{"formula": "gas-phase DI channel e⁻ + ScOCl → 2e⁻ + ScCl⁺ + O", "xc": "r2SCAN-D4//ωB97X-D3(BJ)", "remark": "not checked against measurements", "thermochemical threshold Eth(0 K) [eV]": 13.74}
{"formula": "hydroxylated beta-Ga2O3 (010) surface with 5.8 terminal and 5.8 bridging OH groups per square nanometre", "case": "reaction O-H* + (O)2GaMe* → (O)3Ga* + CH4 (later ligand exchange; following O-H* + GaMe3 → O-GaMe2* + CH4 and then O-H* + O-GaMe2* → (O)2GaMe* + CH4; the grafted Ga is bonded to two O and two OH of the surface), 1.37 nm² surface cell", "xc": "rev-vdW-DF2//r2SCAN+rVV10", "remark": "not checked against measurements", "ΔE to the non-interacting products (reaction energy) [eV]": 0.52, "energy change of reaction up to the adsorbed products [eV]": 0.33, "product desorption energy [eV]": 0.19}
{"formula": "amorphous In-Zn oxide (In:Zn = 2:1)", "case": "Zn atom (bonded to 4 O at 1.88 to 2.03 Å), defect-free, quenched sample 1", "xc": "r2SCAN with semicore states", "remark": "such values missed their lab check; a learned potential made the glass", "⁶⁷Zn NMR quadrupolar coupling parameter C_Q [MHz]": 32.3}
{"formula": "gaseous MoO2", "case": "name: molybdenum dioxide", "xc": "binary-encounter-Bethe (BEB) theory on Hartree-Fock orbitals with an ωB97M-V threshold", "remark": "not checked against measurements; Hartree-Fock's electronic state may differ from DFT's", "10 eV total electron ionisation (EI) cross-section [Å²]": 0.171, "12 eV total electron ionisation (EI) cross-section [Å²]": 0.460, "15 eV total electron ionisation (EI) cross-section [Å²]": 1.08, "20 eV total electron ionisation (EI) cross-section [Å²]": 2.65, "30 eV total electron ionisation (EI) cross-section [Å²]": 4.81, "50 eV total electron ionisation (EI) cross-section [Å²]": 6.67}